DFT results

| Crystal | Symmetry | System | Functional | Remark | Result |
|---|---|---|---|---|---|
| lithiotantite (LiTa₃O₈) | - | - | DFT (PBEsol) | - | bulk modulus 115 GPa |
| Pt4Au8GaSn11 | C2 | - | HSEsol | - | density of states within about 0.4 eV of the Fermi level 0.309 states/eV per atom |
| GeSb₄S₇ | P-3m1 | Cu dopant on a Ge site, 1 out of 4 | DFT-LDA | doubtful: it includes the strain energy of another functional's geometry | substitution energy 0.85 eV |
| Sn₃AsTe₂ | I4/mmm | (110) slab, slab thickness = 9.1 Å | DFT (PBEsol) | - | surface energy 0.29 J/m2 |
| Ca2Ir3AuGe4 | P-4m2 | neutral Ge vacancy (site 2 of 3), 40-atom cell | DFT (r2SCAN) | - | mean outward shift of the defect site's first shell of neighbours 0.010 Å; largest shift of a host atom 0.088 Å |
| TiCu₂Al | Fm-3m | Cd dopant on an Al site, 1 out of 8 | optB88-vdW | - | density of states within about 0.4 eV of the Fermi level 0.456 states/eV per atom |
| CaPd₂Sn | - | slab model of the (100) surface, slab thickness of about 8 Å, indexed in the ordered cell, Sn atoms nearest the surface replaced with Pb | HISS | - | work function 3.55 eV |
| Ba2MnB2O6 | C2/m | (010) surface, 8.0 Å film | DFT (r2SCAN) | not the ground state | electron affinity 1.95 eV |
| Mg2Ga5 | I4/mmm | neutral Ga vacancy (8-fold site), 28-atom cell | DFT-LDA | - | density of states within about 0.4 eV of the Fermi level 0.318 states/eV per atom |
| YHfSb | P4/nmm | - | TM | - | energy of formation -0.85 eV/atom |
| SnGe12Si3 | P3m1 | neutral Ge vacancy (site 5 of 12), 64-atom cell | DFT-LDA | doubtful | net spin moment of the cell 0.196 μB; largest spin moment on one atom 0.063 μB |
| CuRhSiS₄ | Imma | Pb dopant on a Rh site, 1 out of 4 | DFT (r2SCAN) | doubtful | substitution energy 2.89 eV |